rev-vdW-DF2 predicts that 4-hydroxypent-3-en-2-one (acetylacetone enol) adsorbed on the bare TaC (100) facet (associative (non-dissociative) adsorption at 0.78 nm⁻²) has a length of the shortest adsorbate-to-surface O-Ta bond of 2.10 Å.